crystal, symmetry, system, method, E_vac − E_VBM [eV]
Mg₂ZnSeS₂, "Cmc2₁, #36", (110) surface, r²SCAN+rVV10, 6.67
HgCd4Te5, R3m, (11-20) surface, r²SCAN+rVV10, 5.40
CuAlSnS4, P4122, (110) surface, r²SCAN+rVV10, 5.55
TiSnO4, P2/c, (11-1) surface, DFT-r2SCAN, 7.51
BaSn₂O₅, "Pnma, #62", (001) surface, DFT-r2SCAN, 5.93
AgIn2AsSe2, I-4m2, (001) surface, DFT-r2SCAN, 5.34
Gd₈CoAl₇O₂₄, "P1̄, #2", (201) surface, DFT-r2SCAN, 6.09